First-principles data

According to rev-vdW-DF2, the TiF4* + H* → TiF3* + HF* reaction on the (131) facet of C54-phase TiSi2 (Si/Ti-terminated, a < b < c) (remark: this method puts whole depositions too far uphill) has a reaction energy at infinite separation of the adsorbed species of 0.57 eV. At the HISS + one-dimensional multiphonon theory with HSE06 coupling level, a Cr-for-Al substitution in AlN (aluminum nitride) (net spin 3 μB at charge 0 and 4 μB at charge -1) (remark: such values missed their lab check badly, and real capture can be far faster) shows a direct NMP electron capture cross section, 300 K, charge state 0 of 5.5e-23 cm². At the DFT (r2SCAN) level, a Ga atom (bonded to 5 O; 3.10 Å from the defect) at interstitial H (charge -1; as a hydroxyl; nearest metals Ga at 2.4 Å, In at 2.7 Å, In at 2.8 Å, Ga at 3.0 Å and Ga at 3.1 Å) in a-In-Ga-O (cation ratio In:Ga = 1:1) (remark: not checked against measurements; a learned potential made the glass; it may ionize in a larger cell; metals trap two of the electrons, and in HSE06 such forms are almost never as stable as charge +1; without the cell's charged background, about 0.2 eV higher per unit of positive charge; with the core hole its sign may differ) shows a Ga 1s binding energy shift without final-state effects, relative to the Ga average in the defect-free film of 0.61 eV and an initial-state gallium 1s core-electron binding energy minus that of the same atom without the defect of 0.00 eV. According to TASK, near-interfacial O_i defect in an a-Al2O3/a-In3GaZn2O8 stack (2.9 Å into the amorphous Al2O3 from interface 2, bonded to 2 Al + 1 In at charge +2, bonded to 2 Al + 1 Zn at charge -2) (remark: one site in one model; a metastable level in HSE06; the defect moves or rebonds away from this site; its depth differs with its charge; the same calculation in HSE06 missed its lab check) has a (0/-1) charge transition level above the VBM of amorphous In3GaZn2O8 of 0.91 eV. At the r²SCAN+rVV10 on rev-vdW-DF2 geometries level, an ordered monolayer of the phosphonic acid C8H19O3P (R-PO(OH)2 → RPO3* + H2, R = octyl) on bare Rh(111) (3.22 molecules per nm², 1 per cell) (remark: not checked against measurements) shows a reaction energy per molecule relative to the uncoated surface and gas-phase molecules (negative = favorable) of -1.60 eV and a work function of the bare surface of 5.25 eV. According to DFT (r2SCAN), BaZrO3 (BZO) (#221) (cubic perovskite structure, in tension along [111], other stresses relaxed) (remark: past the first instability in r2SCAN) has a transverse strain along [1-10] at 22.5% tensile strain of -4.7 %, a transverse strain along [1-10] at 25% tensile strain of -5.1 %, a transverse strain along [1-10] at 27.5% tensile strain of -5.4 %, a transverse strain along [1-10] at 30% tensile strain of -5.7 %, a transverse strain along [1-10] at 32.5% tensile strain of -5.9 % and a transverse strain along [1-10] at 35% tensile strain of -6.2 %. At the r²SCAN+rVV10 level, the reaction Al-O + NH3 → Al-NH2 + H-O of one molecule with one Al-O bond in amorphous-phase LaAlO3 (at one 1.79 Å bond picked as typical, with the attacked Al bonded to 4 O, and the leaving O to 2 Al and 1 La at angles of 93° and 126° to the bond) (remark: this method missed its lab check on reaction energies; a learned potential made the glass; other bonds change too; the search is unsure in glasses with a metal; the attacked bond doesn't fully break; includes a lasting rearrangement of the glass) shows a reaction free energy ΔG (T = 25 °C, p = 1 bar for each gas) of 1.66 eV, a reaction free energy ΔG (T = 400 °C, p = 1 bar for each gas) of 2.31 eV and a reaction free energy ΔG (T = 900 °C, p = 1 bar for each gas) of 3.14 eV. According to HSE06-D3(BJ)//r²SCAN+rVV10, the reaction S (adatom) + Si (top layer) → S (top layer) + Si (adatom) (an adatom's exchange into the top layer) on clean silicon (001) 2×1 surface under an equibiaxial in-plane strain of −1.5% (2.29 nm² cell) (remark: not checked against measurements; a bare dimer is flat rather than buckled in some state) has a forward barrier, highest climb from a minimum to a saddle point of 1.65 eV and a barrier of the reverse reaction, largest rise from a local minimum to a saddle point of 0.64 eV.